Computed values

## CaFeO2 in P-421m
GW (G₀W₀@r²SCAN) results
calculated minimum direct band gap: 2.28 eV
bandgap calculated with spin–orbit coupling (SOC): 2.16 eV
Z factor at the valence band edge: 0.65
CBM quasiparticle weight Z: 0.72

## La4C2Br5 in Immm
r²SCAN+rVV10 results
second-order elastic constant C44: 6.1 GPa
second-order elastic constant C55: 18.5 GPa
second-order elastic constant C66: 25.6 GPa

## Sc₂Ga in P6₃/mmc, No. 194
r²SCAN results
wavelength of the reflectance dip: 460 nm
reflectance at the dip: 40 %

## (NH₄)₂CrF₅ in Pnma, No. 62
r²SCAN+U+rVV10 results
net magnetization: 0.28 T